First-principles data

r2SCAN run on In2O3 in the amorphous phase, O atom (bonded to 4 In; to 3 In without the defect; 3.31 Å from the defect) at interstitial H (charge -1; as a hydroxyl; nearest metals In at 2.3 Å, In at 2.6 Å, In at 2.7 Å, In at 2.9 Å and In at 3.0 Å) (remark: such values missed their lab check; a learned potential made the glass; metals trap two of the electrons, and in HSE06 such forms are almost never as stable as charge +1; includes a lasting rearrangement of the glass; the sign means little, as η is near 1) finished: NQCC C_Q for ¹⁷O = 2.87 MHz, EFG tensor asymmetry = 1